Computed values

Calculations on the Hg$_{0.1875}$Zn$_{0.625}$Cd$_{0.1875}$S$_{0.4375}$Se$_{0.5625}$/Zn$_{0.8125}$Mg$_{0.1875}$S$_{0.125}$Se$_{0.875}$ interface (substrate: GaAs(001)) with HSE06 with spin–orbit coupling yield an electron barrier from the first layer into the second of 0.702 eV, a hole barrier from the first layer into the second of 0.105 eV, a calculated first layer's gap of 1.755 eV and a calculated second layer's gap of 2.561 eV.